| Compound | Space group | System | Functional | Remark | Lowest thermodynamically stable charge state [e] |
|---|---|---|---|---|---|
| ZrO2 | Pca21 | B replacing Zr | r²SCAN with HSE06 band edges | this method missed its lab check | -1 |
| ordered In0.75Al0.25As | P-43m | W interstitial defect, an ordered alloy | r²SCAN+rVV10 with HSE06 band edges | a lower state may be missing | 0.00 |